Calculated properties

Formula & System & Functional & Remark & ¹³C hyperfine tensor eigenvalue with the smallest absolute value [MHz] & ¹³C hyperfine tensor eigenvalue with the second-largest absolute value [MHz] & ¹³C hyperfine principal value Azz (largest in magnitude) [MHz] & Core contribution to A_iso(¹³C) [MHz] \\
\hline
4H-SiC & N_{C}–V_{Si}, 4H polytype, charge 0, spin 3/2, on the hexagonal site of C and the quasi-cubic site of Si, about Cs symmetry, nucleus: C with 3 Si at 1.84 Å, with the most spin, mean of 3 alike & HSE06 hybrid DFT & a state with opposed spins is lower; not HSE06's ground state & 13.8 & 14.0 & 77.8 & -24.4 \\
diamond (C) & F_{C} defect, charge +2, spin 1/2, about C3v symmetry, nucleus: C with 4 C at 1.53 to 1.57 Å, 2.31 Å from the atom with the most spin, mean of 6 alike & HSE06 hybrid DFT & - & 10.9 & 11.0 & 14.9 & -0.93 \\